{"compound": "hydroxylated (111)-oriented MgO slab with 13.1 bridged OH groups per nm²", "system": "surface O atom (bonded to 3 Mg, and to Ti of the adsorbate; 0.1 Å above the adsorbate-free surface's top heavy atom) beside the adsorbed product of the step O-H* + TiCl4 → O-TiCl3* + HCl, coverage 1.09 per nm²", "method": "r2SCAN+rVV10", "remark": "the product may have lower forms", "min. O-Mg bond distance [Å]": 2.07, "maximum bond distance r_max(O–Mg) [Å]": 2.19, "surface–adsorbate O–Ti bond length [Å]": 1.77}